| formula | space group | case | method | remark | result |
|---|---|---|---|---|---|
| an extra Co atom in hydrogenated amorphous silicon carbonitride (SiCN:H) with 21% H | - | charge +3, Fermi level at mid-gap, mean over cells' lowest sites | r²SCAN+rVV10 on r²SCAN geometries | not checked against measurements; the glass is a bond-switching model; the guest binds to a flaw of the glass in some cells; the glass settled further in some cells | E_sol vs. bulk Co 4.37 eV; dissolution energy with respect to a free Co atom -0.52 eV |
| TiC | Fm-3m | K on Ti's site, rich limits set by the pure elements or spontaneous vacancies, ignoring other compounds | optB86b-vdW on r²SCAN geometries | not checked against measurements | defect formation energy of dissolved K, Ti-rich chemical potentials, bulk K reference 10.27 eV; defect formation energy of dissolved K, C-rich chemical potentials, bulk K reference 9.41 eV |
| RhSi (rhodium silicide) | Pnma | V_Si–S complex, S coordination: 6 Rh + 2 Si, incl. E_f of the Si vacancy, μ_S from S2(g), μ_Si from elemental Si | PBEsol on rescaled r²SCAN geometries | not checked against measurements | heat of solution without zero-point correction 0.64 eV; ΔE_sol (with r2SCAN ZPE correction) 0.67 eV |
| Zn atom dissolved interstitially in amorphous Na2Si2O5 | - | in charge state +1, E_F = (E_VBM + E_CBM)/2, averaged over the most favourable site per cell | PBEsol on r²SCAN geometries | not checked against measurements; a learned potential made the glass | E_sol vs. bulk Zn 1.06 eV; dissolution energy with respect to a free Zn atom -0.52 eV |
| Ti (titanium) | P6_3/mmc | interstitial Fe (Fe_i) | PBEsol on r²SCAN geometries | not checked against measurements | E_sol(Fe) vs. bulk Fe 0.97 eV |
| IrO2 (iridium oxide) | P4_2/mnm | Si dopant on an Ir site (SiIr) | RPBE on r²SCAN geometries | not checked against measurements | heat of solution of silicon (references: bulk Si and bulk Ir) -4.22 eV |
| CoTi | Pm-3m | interstitial C (C_i), most favorable position, C surrounded by 2 Co and 4 Ti atoms, supplied by CH4 decomposition with H2 evolution | r²SCAN+rVV10 on rescaled r²SCAN geometries | not checked against measurements; run without spin, though r2SCAN and PBEsol would make the crystal ferromagnetic | heat of solution without zero-point correction 0.06 eV; ΔE_sol (with r2SCAN ZPE correction) -0.49 eV |
| ScAl | Pm-3m | Li dopant on a Sc site (LiSc) | PBEsol on r²SCAN geometries | not checked against measurements | heat of solution of lithium (references: bulk Li and bulk Sc) 0.53 eV |
| amorphous phase of In2O3 | - | one H2 molecule, lowest-energy site in one cell, centered 2.22 Å from the nearest atom of the pristine glass, shortest contact H–O 2.10 Å | r²SCAN+rVV10 | not checked against measurements; a learned potential made the glass; for the intact gas, which may also react with the glass | ΔE_sol (free gas → dissolved state, negative if exothermic) 0.54 eV; zero-point correction to the dissolution energy 0.17 eV |
| NbSi2 | P6222 | interstitial C, most stable site, C next to 4 Si, C taken from CH4 with release of H2 | RPBE on rescaled r²SCAN geometries | not checked against measurements | heat of solution without zero-point correction 4.23 eV; ΔE_sol (with r2SCAN ZPE correction) 3.66 eV |
| W atom dissolved interstitially in amorphous HfO2 | - | in charge state +1, E_F = (E_VBM + E_CBM)/2, averaged over the most favourable site per cell | r²SCAN+rVV10 on r²SCAN geometries | not checked against measurements; a learned potential made the glass; an electronic state is unsure; the glass settled further in some cells | E_sol vs. bulk W 3.41 eV; dissolution energy with respect to a free W atom -4.94 eV |
| one additional Co atom in an H-free amorphous SiOC network with 9% C | - | in charge state +1, E_F = (E_VBM + E_CBM)/2, averaged over the most favourable site per cell | r²SCAN+rVV10 on r²SCAN geometries | not checked against measurements; the glass is a bond-switching model | E_sol vs. bulk Co 2.53 eV; dissolution energy with respect to a free Co atom -2.36 eV |